O-modified TiN(100) (N → 2 O, 5.6 per nm²), initially bare, recoil ejection of Ti from the surface, kick along the outward normal to the Ti atom, which has 1 Ti-N and 4 Ti-O bonds to the surface and is outermost, 0.71 nm² cell at 0 K, one trajectory after a recoil of 14.67 eV by r2SCAN molecular dynamics -> kinetic energy of Ti along the surface normal at t = 7.14 fs 13.21 eV, kinetic energy of Ti along the surface normal at t = 14.86 fs 10.33 eV, kinetic energy of Ti along the surface normal at t = 22.29 fs 7.41 eV, kinetic energy of Ti along the surface normal at t = 33.24 fs 4.67 eV, kinetic energy of Ti along the surface normal at t = 46.69 fs 3.24 eV, kinetic energy of Ti along the surface normal at t = 59.98 fs 2.27 eV